Simulation summary

1. Ru$_{4}$Al$_{3}$Sn [Im$\bar{3}$m, no. 229]: DFT-r2SCAN longitudinal sound velocity v$_{l}$ (polycrystalline) 6.483 km/s, aggregate shear-wave velocity V$_{S}$ 3.601 km/s, elastic Debye temperature θ$_{D}$ 494.2 K